| Crystal | Case | Theory | Remark | Result |
|---|---|---|---|---|
| bare (100) face of TiN | Br atom (bonded to Ti of the surface) of reacted HBr (split into Br (on Ti) and H (on Ti)), adsorbed at a surface density of 0.86 × 10¹⁴ per cm² | RPBE ΔSCF on r²SCAN+rVV10 geometries | not checked against measurements; other products may be lower | Br 3d5/2 binding energy plus the adsorbate-free surface's work function minus the 3d5/2 binding energy of Br bonded to H in gaseous HBr -6.27 eV |
| hydroxyl-covered (0001) face of alpha-Al2O3 bearing 15.3 bridged OH groups per square nanometre | Br atom (in Br3Hf; bonded to Hf; accepting an H bond from O; Br-Hf 2.61 Å) of the adsorbed product of the step O-H* + HfBr4 → O-HfBr3* + HBr, adsorbed at a surface density of 0.73 × 10¹⁴ per cm² | r²SCAN ΔSCF on r²SCAN+rVV10 geometries | not checked against measurements; the product may have lower forms | Br 3d5/2 core-level shift with respect to Hf-bound Br in gaseous HfBr4 -3.48 eV; Br 3d5/2 initial-state shift vs. Hf-bound Br in HfBr4(g) -2.71 eV; final-state relaxation contribution to the Br 3d5/2 chemical shift from bromine bonded to hafnium in the free HfBr4 molecule -0.77 eV |
| Ru(0001), with a quarter layer of O in hcp hollows (2×2) | Br atom (in Br2Si; bonded to Si, and to Ru of the surface) of reacted SiBr4 (split into Br2Si (on O and Ru) and 2 × Br (on Ru)), coverage 0.99 per nm² | RPBE ΔSCF on r²SCAN+rVV10 geometries | not checked against measurements; other products may be lower | Br 3d5/2 binding energy plus the adsorbate-free surface's work function minus the 3d5/2 binding energy of Br bonded to Si in gaseous SiBr4 -2.44 eV |
| bare Cu(111) | Br atom (bonded to Hf, and to 2 Cu of the surface; one of 2 alike) of intact adsorbed HfBr4, coverage 1.14 per nm² | RPBE ΔSCF on r²SCAN+rVV10 geometries | not checked against measurements | Br 3d5/2 binding energy plus the adsorbate-free surface's work function minus the 3d5/2 binding energy of Br bonded to Hf in gaseous HfBr4 -2.39 eV |
| hydroxyl-covered monoclinic HfO2(-111) with OH densities of 2.3 nm⁻² (terminal) and 2.3 nm⁻² (bridging) | Br atom (in Br2HHfO; bonded to Hf, and to Hf of the surface; one of 2 alike) of the adsorbed product of the step O-HfBr3* + H2O → O-HfBr2(OH)* + HBr (earlier: HfBr4 binds at O-H and loses Br as HBr), adsorbed at a surface density of 0.76 × 10¹⁴ per cm² | PBEsol ΔSCF on r²SCAN+rVV10 geometries | not checked against measurements; the product may have lower forms | Br 3d5/2 core-level shift with respect to Hf-bound Br in gaseous HfBr4 -2.25 eV |
| amorphous SiO2 surface at a coverage of 4.1 Si-CH3 groups per nm² | Br atom (bonded to Hf; one of 4 alike) of intact adsorbed HfBr4, adsorbed at a surface density of 0.69 × 10¹⁴ per cm² | PBEsol ΔSCF on r²SCAN+rVV10 geometries | not checked against measurements; one small patch, and a learned potential made the glass | Br 3d5/2 core-level shift with respect to Hf-bound Br in gaseous HfBr4 -2.74 eV |
| bare Rh(111) | Br atom (bonded to H, and to Rh of the surface) of intact adsorbed HBr, coverage 1.01 per nm² | r²SCAN ΔSCF on r²SCAN+rVV10 geometries | not checked against measurements; at best metastable, as a reacted form is lower | Br 3d5/2 binding energy plus the adsorbate-free surface's work function minus the 3d5/2 binding energy of Br bonded to H in gaseous HBr -1.67 eV; initial-state component of the Br 3d5/2 binding energy shift with respect to Br bound to H in gaseous HBr, vacuum-referenced by adding the adsorbate-free surface's work function 1.84 eV; screening term in ΔE_B(Br 3d5/2) relative to H-bound Br in HBr(g), with the adsorbate-free work function φ added to the Fermi-referenced E_B -3.51 eV |
| clean Ir(111) surface | Br atom (in Br2Si; bonded to Si, and to Ir of the surface) of reacted SiBr4 (split into Br2Si (on Ir) and 2 × Br (on Ir)), adsorbed at a surface density of 0.98 × 10¹⁴ per cm² | RPBE ΔSCF on r²SCAN+rVV10 geometries | not checked against measurements; other products may be lower | Br 3d5/2 binding energy plus the adsorbate-free surface's work function minus the 3d5/2 binding energy of Br bonded to Si in gaseous SiBr4 -2.05 eV |
| (110) surface of molybdenum with a 2×1 superstructure of oxygen in threefold hollows at half-monolayer coverage | Br atom (bonded to Hf, and to Mo of the surface) of intact adsorbed HfBr4, adsorbed at a surface density of 0.89 × 10¹⁴ per cm² | r²SCAN ΔSCF on r²SCAN+rVV10 geometries | not checked against measurements; partly dissociated, with a bond stretched by over 18% | Br 3d5/2 binding energy plus the adsorbate-free surface's work function minus the 3d5/2 binding energy of Br bonded to Hf in gaseous HfBr4 -1.93 eV; initial-state component of the Br 3d5/2 binding energy shift with respect to Br bound to Hf in gaseous HfBr4, vacuum-referenced by adding the adsorbate-free surface's work function 0.46 eV; screening term in ΔE_B(Br 3d5/2) relative to Hf-bound Br in HfBr4(g), with the adsorbate-free work function φ added to the Fermi-referenced E_B -2.39 eV |
| bare Si(100) in the p(2×2) buckled-dimer reconstruction | Br atom (bonded to Si of the surface) of reacted HBr (split into Br (on Si) and H (on Si)), adsorbed at a surface density of 0.85 × 10¹⁴ per cm² | PBEsol ΔSCF on r²SCAN+rVV10 geometries | not checked against measurements; other products may be lower | Br 3d5/2 core-level shift with respect to H-bound Br in gaseous HBr -3.22 eV |
| AlN(0001), with NH2 on three in four of the top Al atoms and NH3 on the rest | Br atom (no bond to the surface; accepting 3 H bonds from N) of reacted HBr (split into Br (with no bond to the surface) and H (on N)), coverage 1.00 per nm² | PBEsol ΔSCF on r²SCAN+rVV10 geometries | not checked against measurements; the slab has an unscreened polarization field; other products may be lower | Br 3d5/2 core-level shift with respect to H-bound Br in gaseous HBr -6.04 eV |
| bare (010) surface of NiSi (space group Pnma, b < a and b < c) | Br atom (in Br3Si; bonded to Si, and to Ni of the surface) of reacted SiBr4 (split into Br3Si (on Ni and Si) and Br (on Si)), adsorbed at a surface density of 0.89 × 10¹⁴ per cm² | RPBE ΔSCF on r²SCAN+rVV10 geometries | not checked against measurements; the thin slab distorts; the surface is metastable, as it has a lower form; other products may be lower | Br 3d5/2 binding energy plus the adsorbate-free surface's work function minus the 3d5/2 binding energy of Br bonded to Si in gaseous SiBr4 -2.18 eV |